## K2ICl (P4/mmm)
DFT-PBEsol results
longitudinal speed of sound in a polycrystal: 2.999 km/s
transverse speed of sound in a polycrystal: 1.664 km/s
elastic Debye temperature: 164.6 K

## MoAg (P4/nmm), on the lattice of ZrAg
DFT-PBE results
density of states within about 0.2 eV of the Fermi level: 0.960 states/eV per atom
mean Fermi velocity: 3.609 10⁵ m/s

## ordered Mg0.5Hg0.5S (P-4m2, no. 115), -2% strain applied along the [001] axis
GW (G0W0 from PBE) results
calculated smallest direct gap: 1.981 eV

## Sc2GaN3 (I4/mmm, no. 139), -4.5% [001] uniaxial strain, lateral dimensions fixed
DFT-PBEsol results
remark: doubtful: the gap is so narrow that the bands may be inverted
hole mass (harmonic mean over directions): 0.364 m_e

## TaSiAs (P4/nmm, no. 129)
DFT-PBE results
calculated band gap: 0.00 eV

## RhAgCu2 (P4/mmm, no. 123)
DFT-PBEsol results
remark: doubtful: the k-mesh, or the interpolation on it, may be too coarse
resistivity from phonons at 300 K (in the basal plane): 8.541 μΩ cm
resistivity from phonons at 300 K (along c): 11.13 μΩ cm
electron-phonon coupling constant λ: 0.325
electrons' mean free path at 300 K: 9.532 nm

## NbMo5Pt2 (P-4m2)
DFT-PBEsol results
formation energy: -0.18 eV per atom

## ordered Mg0.5Zn0.5O (P-4m2, no. 115), ε_biax = +1.6% in the (100) plane, all other strains zero
DFT-PBEsol results
calculated band gap: 1.79 eV
experimental value: Mg0.5Zn0.5O (alloy): band gap = 4.5 eV (film, metastable solid solution)